First-principles data

LaInBr4 in R-3m was studied in r²SCAN+rVV10, where its field gradient Vzz (La) equals -11.3 ×10²¹ V/m², its field gradient's asymmetry (La) equals 0.00, its quadrupole coupling size (La) equals 56.4 MHz, its highest NQR line (La) equals 12.1 MHz, its field gradient Vzz (In) equals 1.75 ×10²¹ V/m² and its field gradient's asymmetry (In) equals 0.00.